First-principles data

We ran PBEsol on RbAgHfTe3(001) in P21/m (10.0 Å film) and found that its surface energy σ is 0.28 J m⁻².

When the (11-20) surface of MoSiC2 in P63mc (4.6 Å film) is calculated with MACE-MPA-0 (machine-learned potential), the surface energy σ is 2.12 J m⁻².